DFT results

With HISS, we obtain for an O vacancy near the interface of amorphous HfO₂ on single-layer WS₂ (5.2 Å into the amorphous HfO2 from interface 1, at a site bonded to 4 Hf) (remark: one site in one model; one charge is only metastable; includes a wider rearrangement of the stack; not converged with the cell's size; a lower structure may be missing; the same calculation in HSE06 missed its lab check) an E(+2/+1) − Ev, 1L-WS₂ of 4.07 eV and an E(+2/0) − Ev, 1L-WS₂ of 3.20 eV.